Simulation summary

| crystal | space group | functional | result |
|---|---|---|---|
| USbTe | P4/nmm | r2SCAN+rVV10 | imaginary part of the interband dielectric function at 3 eV 10; imaginary part of the interband dielectric function at 5 eV 11 |
| La2ZnAs4 | No. 119 | DFT (r2SCAN) | imaginary part of the interband dielectric function at 0.5 eV 21; imaginary part of the interband dielectric function at 0.75 eV 23; imaginary part of the interband dielectric function at 1 eV 13; imaginary part of the interband dielectric function at 1.25 eV 8.0; imaginary part of the interband dielectric function at 1.5 eV 6.4; imaginary part of the interband dielectric function at 2 eV 7.3 |
| YMoRu | No. 74 | DFT (r2SCAN) | imaginary part of the interband dielectric function at 3 eV 16; imaginary part of the interband dielectric function at 5 eV 8.7 |
| Y4AuAl12 | No. 229 | DFT (r2SCAN) | imaginary part of the interband dielectric function at 0.5 eV 101; imaginary part of the interband dielectric function at 0.75 eV 43; imaginary part of the interband dielectric function at 1 eV 37; imaginary part of the interband dielectric function at 1.25 eV 34; imaginary part of the interband dielectric function at 1.5 eV 33; imaginary part of the interband dielectric function at 2 eV 29 |
| MgIr2Ga | P4/mmm | DFT (r2SCAN) | imaginary part of the interband dielectric function at 0.5 eV 26; imaginary part of the interband dielectric function at 0.75 eV 15; imaginary part of the interband dielectric function at 1 eV 6.9; imaginary part of the interband dielectric function at 1.25 eV 5.3; imaginary part of the interband dielectric function at 1.5 eV 6.2; imaginary part of the interband dielectric function at 2 eV 13 |
| Mg2Al | No. 63 | DFT (r2SCAN) | imaginary part of the interband dielectric function at 0.5 eV 79; imaginary part of the interband dielectric function at 0.75 eV 61; imaginary part of the interband dielectric function at 1 eV 69; imaginary part of the interband dielectric function at 1.25 eV 57; imaginary part of the interband dielectric function at 1.5 eV 39; imaginary part of the interband dielectric function at 2 eV 16 |
| YSnBi | Cmcm | r2SCAN+rVV10 | imaginary part of the interband dielectric function at 0.5 eV 67; imaginary part of the interband dielectric function at 0.75 eV 36; imaginary part of the interband dielectric function at 1 eV 26; imaginary part of the interband dielectric function at 1.25 eV 22; imaginary part of the interband dielectric function at 1.5 eV 17; imaginary part of the interband dielectric function at 2 eV 17 |
| ScPuSe2 | No. 166 | DFT (r2SCAN) | imaginary part of the interband dielectric function at 0.5 eV 19; imaginary part of the interband dielectric function at 0.75 eV 21; imaginary part of the interband dielectric function at 1 eV 26; imaginary part of the interband dielectric function at 1.25 eV 25; imaginary part of the interband dielectric function at 1.5 eV 17; imaginary part of the interband dielectric function at 2 eV 7.5 |
| Sc4Ni2RhIn | No. 166 | DFT (r2SCAN) | imaginary part of the interband dielectric function at 3 eV 11; imaginary part of the interband dielectric function at 5 eV 10 |
| Sc2NiGa | Fm-3m | DFT (r2SCAN) | imaginary part of the interband dielectric function at 0.5 eV 129; imaginary part of the interband dielectric function at 0.75 eV 43; imaginary part of the interband dielectric function at 1 eV 14; imaginary part of the interband dielectric function at 1.25 eV 9.0; imaginary part of the interband dielectric function at 1.5 eV 9.9; imaginary part of the interband dielectric function at 2 eV 11 |
| TmCuAl | P-62m | DFT (r2SCAN) | imaginary part of the interband dielectric function at 3 eV 13; imaginary part of the interband dielectric function at 5 eV 6.7 |
| Mg6Pt2Ga | Immm | DFT (r2SCAN) | imaginary part of the interband dielectric function at 0.5 eV 142; imaginary part of the interband dielectric function at 0.75 eV 62; imaginary part of the interband dielectric function at 1 eV 45; imaginary part of the interband dielectric function at 1.25 eV 36; imaginary part of the interband dielectric function at 1.5 eV 26; imaginary part of the interband dielectric function at 2 eV 15 |
| BaZnIn3 | I4mm | DFT (r2SCAN) | imaginary part of the interband dielectric function at 3 eV 14; imaginary part of the interband dielectric function at 5 eV 4.2 |
| SrAlBi | No. 62 | r2SCAN+rVV10 | imaginary part of the interband dielectric function at 0.5 eV 7.5; imaginary part of the interband dielectric function at 0.75 eV 5.1; imaginary part of the interband dielectric function at 1 eV 4.5; imaginary part of the interband dielectric function at 1.25 eV 7.6; imaginary part of the interband dielectric function at 1.5 eV 14; imaginary part of the interband dielectric function at 2 eV 19 |
| NiPd2Sb2 | No. 72 | DFT (r2SCAN) | imaginary part of the interband dielectric function at 3 eV 13; imaginary part of the interband dielectric function at 5 eV 7.2 |
| FePd2 | No. 139 | DFT (r2SCAN) | imaginary part of the interband dielectric function at 3 eV 13; imaginary part of the interband dielectric function at 5 eV 5.4 |
| LaCuAl4Ge2 | No. 166 | DFT (r2SCAN) | imaginary part of the interband dielectric function at 3 eV 17; imaginary part of the interband dielectric function at 5 eV 8.1 |
| MoMn4Zn | No. 216 | DFT (r2SCAN) | imaginary part of the interband dielectric function at 0.5 eV 83; imaginary part of the interband dielectric function at 0.75 eV 46; imaginary part of the interband dielectric function at 1 eV 45; imaginary part of the interband dielectric function at 1.25 eV 58; imaginary part of the interband dielectric function at 1.5 eV 46; imaginary part of the interband dielectric function at 2 eV 37 |
| Ta6WAl | No. 200 | DFT (r2SCAN) | imaginary part of the interband dielectric function at 0.5 eV 107; imaginary part of the interband dielectric function at 0.75 eV 87; imaginary part of the interband dielectric function at 1 eV 75; imaginary part of the interband dielectric function at 1.25 eV 48; imaginary part of the interband dielectric function at 1.5 eV 39; imaginary part of the interband dielectric function at 2 eV 26 |
| CaAgZn2Al2 | P-3m1 | DFT (r2SCAN) | imaginary part of the interband dielectric function at 3 eV 14; imaginary part of the interband dielectric function at 5 eV 4.3 |
| Y5AsTe4 | No. 139 | r2SCAN+rVV10 | imaginary part of the interband dielectric function at 0.5 eV 22; imaginary part of the interband dielectric function at 0.75 eV 12; imaginary part of the interband dielectric function at 1 eV 8.3; imaginary part of the interband dielectric function at 1.25 eV 8.6; imaginary part of the interband dielectric function at 1.5 eV 7.3; imaginary part of the interband dielectric function at 2 eV 5.5 |
| Hf3Zn11 | Immm | DFT (r2SCAN) | imaginary part of the interband dielectric function at 0.5 eV 69; imaginary part of the interband dielectric function at 0.75 eV 49; imaginary part of the interband dielectric function at 1 eV 39; imaginary part of the interband dielectric function at 1.25 eV 31; imaginary part of the interband dielectric function at 1.5 eV 22; imaginary part of the interband dielectric function at 2 eV 19 |
| BaYPd2As2 | No. 164 | DFT (r2SCAN) | imaginary part of the interband dielectric function at 0.5 eV 20; imaginary part of the interband dielectric function at 0.75 eV 17; imaginary part of the interband dielectric function at 1 eV 4.1; imaginary part of the interband dielectric function at 1.25 eV 4.9; imaginary part of the interband dielectric function at 1.5 eV 9.0; imaginary part of the interband dielectric function at 2 eV 16 |
| In5SnBi2 | Pbam | r2SCAN+rVV10 | imaginary part of the interband dielectric function at 3 eV 10; imaginary part of the interband dielectric function at 5 eV 1.8 |
| ZrPdCuGa | F-43m | DFT (r2SCAN) | imaginary part of the interband dielectric function at 3 eV 11; imaginary part of the interband dielectric function at 5 eV 15 |
| InSn2GeTe4 | No. 10 | r2SCAN+rVV10 | imaginary part of the interband dielectric function at 3 eV 16; imaginary part of the interband dielectric function at 5 eV 2.7 |
| SrMgPt2In | No. 119 | DFT (r2SCAN) | imaginary part of the interband dielectric function at 3 eV 9.8; imaginary part of the interband dielectric function at 5 eV 3.9 |
| Sc4PdGa3 | No. 123 | DFT (r2SCAN) | imaginary part of the interband dielectric function at 0.5 eV 23; imaginary part of the interband dielectric function at 0.75 eV 36; imaginary part of the interband dielectric function at 1 eV 44; imaginary part of the interband dielectric function at 1.25 eV 37; imaginary part of the interband dielectric function at 1.5 eV 32; imaginary part of the interband dielectric function at 2 eV 22 |
| Sr3Mg2In | No. 164 | DFT (r2SCAN) | imaginary part of the interband dielectric function at 3 eV 5.2; imaginary part of the interband dielectric function at 5 eV 1.7 |
| Zr3B4 | No. 71 | DFT (r2SCAN) | imaginary part of the interband dielectric function at 0.5 eV 24; imaginary part of the interband dielectric function at 0.75 eV 24; imaginary part of the interband dielectric function at 1 eV 24; imaginary part of the interband dielectric function at 1.25 eV 19; imaginary part of the interband dielectric function at 1.5 eV 18; imaginary part of the interband dielectric function at 2 eV 14 |
| ordered Ba0.5Sr0.5Cu | No. 186 | r2SCAN+rVV10 | imaginary part of the interband dielectric function at 0.5 eV 72; imaginary part of the interband dielectric function at 0.75 eV 43; imaginary part of the interband dielectric function at 1 eV 28; imaginary part of the interband dielectric function at 1.25 eV 21; imaginary part of the interband dielectric function at 1.5 eV 17; imaginary part of the interband dielectric function at 2 eV 6.5 |
| YbPd2SiP | No. 107 | DFT (r2SCAN) | imaginary part of the interband dielectric function at 3 eV 8.4; imaginary part of the interband dielectric function at 5 eV 6.2 |